Computed values

[r²SCAN+U] NiGa2O4 [P4122], (110) surface, ending in half a plane of Ga over NiGaO4: surface energy γ = 1.63 J m-2
[r²SCAN+rVV10] BaPdSb2 [Cmcm], (1 3 1) surface, terminated by Pd over Sb: surface energy γ = 0.69 J m-2